Simulation summary

Within PW91, MnFe3 in Pmm2 (+1.6% biaxial strain in the (010) plane) is found to have an average DOS within approximately ±0.2 eV of the Fermi level of 1.124 states/eV per atom, a mean Fermi velocity ⟨vF⟩ of 3.001 10⁵ m/s, an E(ε) − E(0) of 8.697 meV per atom and an avg. in-plane stress (+ = tension) of 8.448 GPa.